Simulation summary

Crystal & Space group & Method & Result \\
\hline
NaCaAlF6 & P321 & r2SCAN & high-frequency relative permittivity 1.91; lattice contribution to the static dielectric constant 3.93; refractive index 1.38; Δn 0.001; normal-incidence reflectance below the band gap 0.026; electronic polarizability 6.45 Å³ per formula unit \\
BaZn$_{2}$F$_{6}$ & P$\bar{3}$1m, #162 & r2SCAN & high-frequency relative permittivity 2.21; lattice contribution to the static dielectric constant 6.64; refractive index 1.49; Δn 0.007; normal-incidence reflectance below the band gap 0.038; electronic polarizability 9.56 Å³ per formula unit \\
NiV$_{2}$Te$_{2}$O$_{10}$ & P$\bar{1}$, #2 & HSE06 & high-frequency relative permittivity 5.26; refractive index 2.29; Δn 0.282; normal-incidence reflectance below the band gap 0.154; electronic polarizability 25.0 Å³ per formula unit \\
La$_{8}$O$_{8}$Te$_{3}$Se & P4/mmm, #123 & r2SCAN & high-frequency relative permittivity 6.02; lattice contribution to the static dielectric constant 17.4; refractive index 2.45; Δn 0.176; normal-incidence reflectance below the band gap 0.177; electronic polarizability 65.8 Å³ per formula unit \\
BaSrZn$_{2}$F$_{8}$ & I$\bar{4}$, #82 & r2SCAN & high-frequency relative permittivity 2.23; lattice contribution to the static dielectric constant 9.10; refractive index 1.49; Δn 0.002; normal-incidence reflectance below the band gap 0.039; electronic polarizability 12.9 Å³ per formula unit \\
MnPdTeO$_{6}$ & P$\bar{3}$1c, #163 & HSE06 & high-frequency relative permittivity 5.51; refractive index 2.35; Δn 0.420; normal-incidence reflectance below the band gap 0.162; electronic polarizability 15.0 Å³ per formula unit \\
Na$_{2}$CrCl$_{4}$ & P2$_{1}$/c, #14 & r2SCAN+U and HSE06 & high-frequency relative permittivity 2.76; lattice contribution to the static dielectric constant 4.25; refractive index 1.66; Δn 0.053; normal-incidence reflectance below the band gap 0.062; electronic polarizability 13.9 Å³ per formula unit \\
Sr2MgSnO5 & Cmc21 & HSE06 & high-frequency relative permittivity 3.48; refractive index 1.87; Δn 0.100; normal-incidence reflectance below the band gap 0.091; electronic polarizability 13.4 Å³ per formula unit \\
MnHfSb$_{2}$O$_{8}$ & Cmmm, #65 & r2SCAN+U and HSE06 & high-frequency relative permittivity 4.06; lattice contribution to the static dielectric constant 9.54; refractive index 2.01; Δn 0.148; normal-incidence reflectance below the band gap 0.113; electronic polarizability 17.4 Å³ per formula unit \\
RbPbIO$_{6}$ & P6$_{3}$22, #182 & HSE06 & high-frequency relative permittivity 3.06; refractive index 1.75; Δn 0.319; normal-incidence reflectance below the band gap 0.074; electronic polarizability 15.7 Å³ per formula unit \\
SrAu$_{2}$S$_{4}$ & I4$_{1}$/a, #88 & HSE06 & high-frequency relative permittivity 7.96; refractive index 2.82; Δn 0.602; normal-incidence reflectance below the band gap 0.227; electronic polarizability 26.5 Å³ per formula unit \\
KH2PO3S & Cm & HSE06 & high-frequency relative permittivity 2.58; refractive index 1.61; Δn 0.087; normal-incidence reflectance below the band gap 0.054; electronic polarizability 9.43 Å³ per formula unit \\